* AuAl3As2Se2 [P-4m2]: PBEsol+U directionally averaged hole effective mass (harmonic mean) 0.191 m_e